First-principles data

compound & symmetry & functional & formation energy [eV per atom] \\
\hline
Pd$_{2}$Pt$_{8}$In intermetallic & C2/m, #12 & r2SCAN & -0.2 \\